DFT results

formula & space group & functional & result \\
\hline
Sc6AgGa2 & P42/mnm & r²SCAN & mean Bader basin volume (Sc) 15.7 Å³; mean Bader basin volume (Ag) 28.1 Å³; mean Bader basin volume (Ga) 32.9 Å³ \\
B$_6$Cd$_4$O$_{13}$ & I$\bar{4}$3m, no. 217 & r²SCAN & mean Bader basin volume (Cd) 16.1 Å³; mean Bader basin volume (B) 1.2 Å³; mean Bader basin volume (O) 12.8 Å³ \\
Al$_2$Cl$_6$OSn & P2$_1$/c, no. 14 & r2SCAN+rVV10 & mean Bader basin volume (Al) 4.2 Å³; mean Bader basin volume (Sn) 24.3 Å³; mean Bader basin volume (O) 17.7 Å³; mean Bader basin volume (Cl) 34.3 Å³ \\
Th2Zn17-type Al$_2$Fe$_{15}$Sm$_2$ & - & r²SCAN & mean Bader basin volume (Sm) 17.6 Å³; mean Bader basin volume (Fe) 14.2 Å³; mean Bader basin volume (Al) 10.7 Å³ \\
Hg$_3$O$_{12}$STe$_3$ & P$\bar{1}$, no. 2 & r2SCAN+rVV10 & mean Bader basin volume (Hg) 18.8 Å³; mean Bader basin volume (Te) 18.6 Å³; mean Bader basin volume (S) 3.6 Å³; mean Bader basin volume (O) 14.2 Å³ \\
CrFe$_{14}$Al intermetallic & P4/mmm, no. 123 & r²SCAN & mean Bader basin volume (Cr) 11.1 Å³; mean Bader basin volume (Fe) 12.2 Å³; mean Bader basin volume (Al) 7.8 Å³ \\
thallium silver hafnium sulfide (TlAgHfS$_3$) & P2$_1$/m, no. 11 & r²SCAN & mean Bader basin volume (Tl) 29.8 Å³; mean Bader basin volume (Ag) 17.8 Å³; mean Bader basin volume (Hf) 12.4 Å³; mean Bader basin volume (S) 26.6 Å³ \\
SrAg$_2$In$_6$ intermetallic & P4/mmm, no. 123 & r²SCAN & mean Bader basin volume (Sr) 21.3 Å³; mean Bader basin volume (Ag) 27.1 Å³; mean Bader basin volume (In) 25.9 Å³ \\
Li7Fe5O12 & C2 & r2SCAN+U & mean Bader basin volume (Li) 2.8 Å³; mean Bader basin volume (Fe) 7.2 Å³; mean Bader basin volume (O) 12.7 Å³ \\
Zr$_3$Ag$_2$ intermetallic & I4/mmm, no. 139 & r²SCAN & mean Bader basin volume (Zr) 18.4 Å³; mean Bader basin volume (Ag) 23.7 Å³ \\
lanthanum platinum zinc germanide (La$_3$Pt$_2$Zn$_2$Ge$_4$) & Immm, no. 71 & r²SCAN & mean Bader basin volume (La) 21.8 Å³; mean Bader basin volume (Pt) 26.2 Å³; mean Bader basin volume (Zn) 16.2 Å³; mean Bader basin volume (Ge) 21.4 Å³ \\
MgHfIr2 & P4/mmm & r²SCAN & mean Bader basin volume (Mg) 4.9 Å³; mean Bader basin volume (Hf) 11.8 Å³; mean Bader basin volume (Ir) 23.6 Å³ \\
YSc$_2$Ir$_9$ intermetallic & R$\bar{3}$m, no. 166 & r²SCAN & mean Bader basin volume (Y) 14.0 Å³; mean Bader basin volume (Sc) 10.8 Å³; mean Bader basin volume (Ir) 18.5 Å³ \\
GdPdPtIn & P63mc & r²SCAN & mean Bader basin volume (Gd) 17.1 Å³; mean Bader basin volume (Pd) 20.9 Å³; mean Bader basin volume (Pt) 24.7 Å³; mean Bader basin volume (In) 19.3 Å³ \\
La$_3$Co intermetallic & P6$_3$/mcm, no. 193 & r²SCAN & mean Bader basin volume (La) 34.0 Å³; mean Bader basin volume (Co) 23.3 Å³ \\
La8RuRhIr2 & P2/m & r²SCAN & mean Bader basin volume (La) 30.7 Å³; mean Bader basin volume (Ru) 36.5 Å³; mean Bader basin volume (Rh) 36.8 Å³; mean Bader basin volume (Ir) 38.8 Å³ \\